Simulation summary

Compound; Space group; System; Functional; Remark; Result
amorphous SiO₂ with 4.1 OH/nm²; -; (2,4-dimethylpentadienyl)(ethylcyclopentadienyl)ruthenium adsorbed, 1.45 nm² cell; ωB97M-V//r²SCAN+rVV10; "not checked against measurements; one patch of a glass that a learned potential made; the slab has a lower form"; E_ads of the molecule (negative = bound) -1.32 eV
amorphous-phase InGaZnO₄; -; "O atom (bonded to 3 In and 1 Ga; 3.62 Å from the defect) at an O vacancy holding one H (charge +1; as H on metal; the missing O was bonded to 1 In, 1 Ga and 2 Zn; nearest metals Ga at 2.0 Å, Zn at 2.2 Å, Zn at 2.4 Å, In at 3.0 Å and Ga at 3.1 Å)"; r2SCAN meta-GGA; "not checked against measurements; a learned potential made the glass; without the cell's charged background, about 0.2 eV higher per unit of positive charge; with the core hole its sign may differ"; "initial-state O 1s core-level shift (CLS) from the mean O binding energy in the defect-free film 0.36 eV; initial-state O 1s core-level shift (CLS) from the same atom's binding energy in the pristine structure -0.01 eV"
NaTl-type LiZn; Fd3̄m, No. 227; -; DFT (PBEsol); not checked against measurements; Drude plasma frequency squared, (ħω_p,D)² 62.9 eV²
one tungsten atom incorporated on the cobalt sublattice of CoSi₂ at 1.9 Å below the Co/Si-terminated (110) face; -; -; r²SCAN+rVV10 on rescaled rev-vdW-DF2 geometries; the same calculation in rev-vdW-DF2 missed its lab check on pure metals; substitution energy ΔE_sub (W source: solid W, Co sink: bulk ferromagnetic Co) 2.55 eV
short-circuited Al(111)/wurtzite Al₀.₆₇Sc₀.₃₃N(0001)/Al(111) capacitor; -; 8 cation planes thick, ordered alloy with zigzag chains of the rarer cation, fcc Al strained to fit the film, abrupt single-domain model, with 1/3 H added for each outermost cation at its top interface, polarized away from the top interface; r²SCAN+rVV10; "not checked against measurements; an electrode reconstructed"; normal component of the electric field within the film (negative if directed against the polarisation) 1.0 MV/cm
gas-phase addition TS for WOCl₄ + CH₃OH → W(CH₃O)(OH)Cl₄; -; singlet path; ωB97X-V; -; "length of the breaking H–O bond 1.28 angstrom; H-O Mayer bond order (breaking bond) 0.36; r(W–O) for the bond being formed 2.06 angstrom; Mayer's bond order for the nascent tungsten-oxygen bond 0.72; r(H–O) for the bond being formed 1.17 angstrom; Mayer's bond order for the nascent hydrogen-oxygen bond 0.53"
WHOCl₃* + H* → WOCl₃* + H₂* step on the (110) surface of W; -; -; harmonic transition-state theory on rev-vdW-DF2; "this method missed its lab check on barriers; the barrier may be far too high, as the path may not begin at the reactant's lowest pose; only an estimate, as no saddle converged"; "200 °C forward rate constant per site at unit coverages, log10(k/s⁻¹) 4.7; 300 °C forward rate constant per site at unit coverages, log10(k/s⁻¹) 6.2; 400 °C forward rate constant per site at unit coverages, log10(k/s⁻¹) 7.3; log10 of the backward rate constant in site⁻¹ s⁻¹ at 300 °C and unit coverages 8.1"
clean (111) surface of platinum; -; inhibitor layer of trimethoxy(propyl)silane (bound by Si(nPr)(OMe)3 → SiC6H15O3* + ½ H2), 1.67 nm² cell; optB88-vdW//r²SCAN+rVV10; r2SCAN+rVV10 missed its lab check on layers' densities and losses; coverage at saturation, defined by site exhaustion or by further molecules gaining over 0.5 eV less than the first 1.8 molecules per nm²
Al(CH₃)₂Cl₂(ads) → Al(CH₃)₂Cl(ads) + Cl(ads) on Al-terminated θ-phase CuAl₂(001); -; -; r²SCAN+rVV10//rev-vdW-DF2; the same calculation in rev-vdW-DF2 missed its lab check; barrier height from the adsorbed reactant to the transition state 0.09 eV
clean Si(001)-2x1; -; reaction 2 Sb (top layer) → Sb2(g) + a dimer vacancy (desorption of a group V dimer) at the two atoms of one dimer (bare Sb and bare Sb), 2.36 nm² cell; RPBE//r²SCAN+rVV10; "not checked against measurements; a spin crossing wasn't calculated; its electronic state is in doubt; no saddle was found"; activation energy E_a 4.42 eV
Al₃V (vanadium trialuminide); I4/mmm, No. 139; v_Al center, site of multiplicity 2 and symmetry 4/mmm, D022 structure; PBEsol + dilute-defect thermodynamics; the same calculation in r2SCAN missed its lab check on diffusion in compounds; "apparent defect formation energy at 300 °C, stoichiometric composition 1.83 eV; Arrhenius formation energy at 300 °C in Al-rich material (0.2 at.% excess Al) 2.25 eV; Arrhenius formation energy at 300 °C in V-rich material (0.2 at.% excess V) 1.51 eV"
LiCu2P2; I4/mmm; r2SCAN structure; PBEsol + Boltzmann transport with a constant mean free path; the same calculation in r2SCAN missed its lab check; "Hall carrier concentration n_H at 295 K (from the magnitude of the mean R_H) 2.78 ×10²² cm⁻³; carrier Hall mobility normalised to a mean free path of 1 nm at 295 K 1.31 cm² V⁻¹ s⁻¹"
alpha-Si3N4; P31c; S on N's site, on the 6c site with 3 Si neighbours at a mean 1.73 Å, with the pure elements as reservoirs; rev-vdW-DF2 with HSE06 band edges; "not converged with the cell's size; not checked against measurements"; "formation energy (E_F = E_g/2) 4.13 eV; stable charge state q at midgap E_F 1 e"
H-covered diamond(001)-2×1; -; reaction H(g) + H* → H2(g) (abstraction by a radical) at a surface C atom, 1.01 nm² cell; rev-vdW-DF2//r²SCAN+rVV10; not checked against measurements; "binding energy before reaction (negative if bound) -0.10 eV; reaction energy with both reactants and products at infinite separation -0.12 eV; pre-desorption reaction energy, from separated reactants to adsorbed products -0.19 eV; desorption energy E_des (gaseous product) 0.08 eV"
first transition state in the aqueous cleavage of the Ge-Ge bond of GeH(SiH3)2-GeH3 (a cluster model of SiGe) by F⁻; -; "3 further explicit waters, etchant at 1 mol/L, direct path with no adduct; at this point: Ge-F forms, Ge-O forms and Ge-Ge breaks"; ωB97M-V/SMD//B3LYP-D4; -; "WBI(Ge–Ge_leaving) 0.04; intrinsic atomic orbital partial charge on the central germanium atom 0.50 e; IAO atomic charge on the departing Ge atom -0.37 e"
amorphous HfO₂ with 6.7 OH/nm²; -; "reaction [C6H6N]* + HfCl4 → Cl* + [C6H6N]HfCl3 at a full inhibitor layer of aniline (bound by aniline + OH* → C6H6N* + H2O; 4.2 per nm²), 1.19 nm² cell"; ωB97M-V//r²SCAN+rVV10; "not checked against measurements; from a constrained structure, not a true saddle; one patch of a glass that a learned potential made"; "transition-state level, with the zero of energy at the separated reactants 0.38 eV; ΔE‡ (from the adsorbed state) 1.07 eV"
one N atom replacing one O atom in amorphous In-Ga-Zn oxide (In:Ga:Zn atomic ratio 3:2:1); -; at an O site originally bonded to Ga at 1.89 Å, Zn at 1.94 Å, In at 2.18 Å, In at 2.49 Å; HSE06 hybrid DFT; "a learned potential made the glass; not checked against measurements, and a related check on crystals missed; one site in one model"; transition level ε(−/+) measured from the VBM 1.55 eV
water-solvated [Cu(NO₃)₂(H₂O)₄] complex; -; "octahedral, doublet, ligand bound by 2 O; ligand, in any protonation state: nitrate"; ωB97M-V/SMD//B3LYP-D4 with 12 explicit outer waters; -; sum of IAO charges on the outer-shell water molecules 0.30 e
gas-phase reaction ZnMe(NMe2) → ZnHMe + MeN=CH2; -; -; ωB97M-V//PBE0-D3(BJ); not checked against measurements; "ΔH^‡(298 K), single step 176.7 kJ mol⁻¹; activation Gibbs energy ΔG‡ at 298 K and 1 bar for a single step 176 kJ mol⁻¹; activation Gibbs energy ΔG‡ at 500 K and 1 bar for a single step 175 kJ mol⁻¹; activation Gibbs energy ΔG‡ at 700 K and 1 bar for a single step 175 kJ mol⁻¹"
the gas-phase reaction Ru(dmpd)2 + H2 → Ru(dmpd)H + Hdmpd; -; dmpd: 2,4-dimethylpentadienyl; transition-state theory on CCSD(T)//PBE0-D3(BJ); "not checked against measurements; the saddle lies below the separated products; oxidative addition wasn't searched"; "base-10 logarithm of the per-molecule reaction rate in s⁻¹ at 200 °C and p(co-reactant) = 100 Pa -14.3; base-10 logarithm of the per-molecule reaction rate in s⁻¹ at 300 °C and p(co-reactant) = 100 Pa -9.7; base-10 logarithm of the per-molecule reaction rate in s⁻¹ at 400 °C and p(co-reactant) = 100 Pa -6.5"
hydrogenated amorphous silicon carbide (SiC:H) with 42% H (modelled as Si40C44H60); -; one Kr atom; r²SCAN on r²SCAN+rVV10 geometries; "not checked against measurements; the glass is a bond-switching model"; "5-cell median of the bottleneck energy on the easiest permeation path through the glass, relative to the permeant in vacuum 3.07 eV; median diffusion activation energy E_D (5 cells, maximum along the most favourable pathway through the glass, measured from the most stable site) 2.48 eV"
bare Ru(0001); -; "reaction [C2H3O2]* + HfCl4 → Cl* + [C2H3O2]HfCl3* at a full inhibitor layer of acetic acid (bound by AcOH → C2H3O2* + ½ H2; 7.6 per nm²), less one molecule per cell,, 1.57 nm² cell"; r²SCAN+rVV10; not checked against measurements; reaction energy from the separated reactants to the adsorbed products -1.84 eV
bare TiN(100); -; "reaction Ru(dmbd)(CO)3 → Ru(CO)3* + dmbd* (Ru(dmbd)(CO)3 = tricarbonyl(2,3-dimethylbutadiene)ruthenium) at a full inhibitor layer of trimethoxy(propyl)silane (bound by Si(nPr)(OMe)3 → SiC5H13O2* + CH3O*; 1.7 per nm²), less one molecule per cell,, 1.78 nm² cell, gas at 10 Pa"; transition-state theory on optB88-vdW//r²SCAN+rVV10; "not checked against measurements; an unconfirmed saddle; with estimated vibrations"; "Arrhenius activation energy E_a with the adsorbed state as initial state, T = 250 °C 1.11 eV; log10(k/s⁻¹) from the adsorbed state at 250 °C 2.4; log10 of the reaction probability per impingement at T = 250 °C -2.7"
gaseous SiCl2(OH)2⁺; -; doublet, cation of: dichlorodihydroxysilane; ωB97X-D3(BJ); -; "silicon–chlorine distance (centre to ligand) 2.086 angstrom; silicon–oxygen distance (centre to ligand) 1.579 angstrom; θ(Cl–Si–Cl) 79 degrees; smallest Cl–Si–O bond angle 112 degrees; largest Cl–Si–O bond angle 116 degrees; θ(O–Si–O) 117 degrees"
4H-silicon carbide; P6₃mc, No. 186; N_C-Hᵢ pair, on the quasi-cubic site of C, net spin 0 μB at charge +2 and 1 μB at charge +1; DD-r²SCAN + one-dimensional multiphonon theory with HSE06 coupling; "a lower electronic state was found; it has rearranged away from the named sites; one charge is never the lowest (negative U); the pair isn't bound at some charges; one vibration describes it poorly; such values missed their lab check badly, and real capture can be far faster"; direct multiphonon hole capture cross-section at room temperature, charge state +1 1.1e-19 cm²
the aqueous cleavage of the B-O bond of B(OH)2-OSi(OH)3 (a cluster model of borosilicate glass) by HCl; -; 3 further explicit waters, etchant at 1 mol/L, its parts already together, associative path; LC-ωPBE-D3(BJ)/SMD//B3LYP-D4; this method missed its lab check; "ΔG‡(25 °C, largest rise from reactants or any earlier minimum) 93.2 kJ mol⁻¹; log10 of the per-bond transition state theory rate in s⁻¹ at 25 °C with 1 M preformed etchant complex -3.5"
abstraction MoI₄(g) + H(g) → MoI₃(g) + HI(g); -; -; ωB97X-D3(BJ); -; "Hirshfeld charge of Mo in the first product 0.35 e; length of the newly formed H–I bond in the second product 1.61 angstrom; second-product Mayer bond order for the newly created H–I bond 0.99"
tetragonal zirconium dioxide; -; Zn_Zr center; DD-RSH-CAM; this charge state isn't settled; "nearest-neighbour Zn–O distance, charge state -2 2.04 angstrom; Δr(Zn) from the lattice site, q = -2 0.00 angstrom"
asymmetric 48.9° grain boundary (1 -4 0)/(-10 -2 7) (Σ51) in L12 Zr3Al; -; -; r2SCAN meta-GGA; "not checked against measurements; may depend on the cell's size"; grain boundary energy (γ_gb) 1.03 J/m2
5-atom Pt cluster on the Cu(100) surface; -; lowest flat-lying form; r²SCAN+rVV10; -; "shortest Pt-Pt internuclear distance in the cluster 2.56 angstrom; d_min to surface Cu 2.46 angstrom; sum of the Bader charges of the cluster atoms -1.94 e; m_s of the cluster (Hirshfeld, net) 0.0 Bohr magnetons; energy to detach the cluster from the support with its shape held frozen (positive if bound) 17.35 eV"
zinc-blende SiGe; F-43m; interstitial B, an ordered alloy, charge +1, C3v symmetry, local vibrational mode: the 2nd highest of 3 found about its light atoms, mostly of atoms other than the defect's B, in a phonon gap; r2SCAN meta-GGA; "its lab check passed, but had no case like this; the structure may be metastable in r2SCAN; further local modes may be missing"; "harmonic vibrational frequency shift on substituting ¹⁰B for the defect's ¹¹B 0.7 cm-1; change in harmonic wavenumber when one silicon-28 atom 2.02 Å from the defect's boron is replaced by silicon-30 -5.0 cm-1"
polar orthorhombic (Pca21) ZrO2 with Si on 6.25% of the cation sites, with the dopants filling adjacent cation planes in turn, normal to the polar phase's c axis; -; stress-free, Zr30Si2O64 cell; r²SCAN+rVV10; -; "effective coordination number around Si 4.7; average first-shell bond length of Si 1.736 angstrom; effective coordination number around Zr 6.4; average first-shell bond length of Zr 2.132 angstrom; effective coordination number around O 3.0; average first-shell bond length of O 2.082 angstrom"